First-principles data

Calculations on the gas-phase reaction MoOF4 + SiH(OSiH3)3 → MoO(Si(OSiH3)3)F3 + HF (second reactant: a molecular model of a hydride; surface modeled: silica) with transition-state theory with Eckart tunneling on PW6B95-D3(BJ)//ωB97X-D3(BJ) (remark: not checked against measurements; another of the model's groups binds in the highest saddle, which may lie too low) yield a log10 k at 100 °C (high-pressure limit, k in cm³ molecule⁻¹ s⁻¹) of -36.4, a log10 k at 200 °C (high-pressure limit, k in cm³ molecule⁻¹ s⁻¹) of -32.0, a log10 k at 300 °C (high-pressure limit, k in cm³ molecule⁻¹ s⁻¹) of -29.0 and a log10 k at 400 °C (high-pressure limit, k in cm³ molecule⁻¹ s⁻¹) of -26.9.